Within rev-vdW-DF2, CH3CH2C(O)CHCCHC/Ru(0001) is found to have a sum of net atomic Bader charges over the adsorbate of -1.21 e, a ΔΦ upon adsorption (1 adsorbate per 1.02 nm²) of -0.77 eV and a highest harmonic vibrational frequency of the adsorbate of 3022 1/cm.

AlCl3/α-cristobalite SiO2(101) with 4.9 Si–CH3 nm⁻² (molecularly adsorbed at 0.61 per nm²) was studied in r²SCAN+rVV10, where its adsorbate charge state from Bader charge analysis (net charge, electron gain negative) equals 0.02 e and its adsorption-induced vacuum level shift equals 0.83 eV.

Within r²SCAN+rVV10, NF<sub>3</sub> adsorbed on bare TiSi<sub>2</sub>(001), Strukturbericht type C54 (0.64 intact molecules per nm²) (remark: the thin slab distorts; the surface is metastable, as it has a lower form; at best metastable, as a reacted form is lower in r2SCAN+rVV10) is found to have an adsorbate charge state from Bader charge analysis (net charge, electron gain negative) of -0.13 e and a ΔΦ of -0.08 eV.

SF<sub>6</sub> on the unpassivated, Ti-terminated (111) surface of TiN (1.08 intact molecules per nm²) was studied in r²SCAN+rVV10 (remark: the slab's magnetism is unchecked; the slab's magnetism is probably much exaggerated; at best metastable, as a reacted form is lower in r2SCAN+rVV10), where its adsorbate charge state from Bader charge analysis (net charge, electron gain negative) equals -0.13 e, its ΔΦ equals -0.32 eV and its magnitude of the net Hirshfeld spin moment on the adsorbate equals 0.09 Bohr magnetons.